Calculated properties

tetragonal BaSrW2O8 (space group I-4m2, #119); r2SCAN; effective mass of electrons: 1.07 m₀
rhombohedral MgY2SnO6 (space group R-3, #148); r2SCAN; directionally averaged hole effective mass (harmonic mean): 1.787 m₀
triclinic Li2InScSe3S (space group P1, #1); PBEsol; effective mass of electrons: 0.76 m₀
rhombohedral zirconium disulfide (ZrS2) (space group R-3m, #166), at 1.5 GPa; PET-OMAD-S+D3(BJ) (machine-learned potential); cell volume per atom: 20.3 Å^3/atom
orthorhombic Rh3PtAl4 (space group Pmmm, #47), at 3 GPa; HSE06 (remark: without LO-TO splitting); highest optical phonon frequency at Γ: 345 1/cm
tetragonal ordered Sn0.25Si0.75O2 (space group P-4, #81); r2SCAN; effective mass of electrons: 0.75 m₀
MgAl2Se4 (space group I-42m), +1.5% biaxial strain in the (001) plane; LDA; cell volume per atom: 24.3 Å^3/atom
rhombohedral HfZrNbN2 (space group R3m, #160); HSEsol; mean density of states in a window of roughly ±0.2 eV centred on EF: 0.292 states/eV per atom
tetragonal KLi2SbSe4 (space group I-42m, #121); PBEsol; ΔEf: -0.78 eV/atom
rhombohedral Mg2CoCu3 (space group R-3m, #166); PBEsol; cell volume per atom: 13.5 Å^3/atom
triclinic Se2I2BrCl (space group P1, #1); r²SCAN+D3(BJ); cell volume per atom: 37.0 Å^3/atom
tetragonal ZnIn2 (space group I4/mcm, #140); HSE06; ΔEf: 0.02 eV/atom
cubic HfZr3Ir4As4 (space group P-43m, #215); AM05; cell volume per atom: 18.7 Å^3/atom
CuIn3P2S2 (space group P-4m2); r2SCAN; calculated Eg (direct): 0.293 eV
trigonal CdTiSO6 (space group P312, #149); r²SCAN+rVV10; cell volume per atom: 10.7 Å^3/atom
rhombohedral Be3MgSeTe3 (space group R3m, #160), -2.4% uniaxial strain along [0001], other dimensions held; HSE06; calculated E_gap: 2.28 eV
monoclinic NaLiZrSe3 (space group C2/m, #12), +0.8% biaxial strain in the (001) plane; HSE06; length of lattice vector a: 6.915 Å; lattice constant b: 11.77 Å; length of lattice vector c: 7.037 Å; crystal density: 4.374 g cm⁻³; mean nearest-neighbour distance: 2.741 Å; shortest bond length from Se to its first coordination sphere: 2.692 Å
orthorhombic VWCu2 (space group Cmmm, #65), on the lattice of VWIr2; WC; calculated E_gap: 0.00 eV
Mg3HgO4 (space group Imm2); r2SCAN; effective mass of electrons: 0.28 m₀
trigonal RbRhTe2 (space group P-3m1, #164); r2SCAN; directionally averaged hole effective mass (harmonic mean): 0.650 m₀
orthorhombic Sc3InBN5 (space group Imm2, #44); PET-OMAD-S (machine-learned potential) (remark: without LO-TO splitting); highest optical phonon frequency at Γ: 676 1/cm
KSc2NbO6 (space group C2/m); MACE-MPA-0 (machine-learned potential); ΔEf: -3.02 eV/atom
orthorhombic BeZn2S3 (space group Imm2, #44); r²SCAN+D3(BJ)-ATM; softest optical mode frequency at q = 0 (negative if unstable): 94.03 1/cm; orientationally averaged electronic relative permittivity εr,∞: 5.300; mean long-wavelength refractive index: 2.302
orthorhombic V3Mo (space group Cmcm, #63); PBEsol+DMFT; maximum long-time d-shell magnetic moment in the paramagnetic phase: 0.369 μB; largest instantaneous d-shell magnetic moment: 1.930 μB; ratio of the quasiparticle effective mass to the band mass: 1.301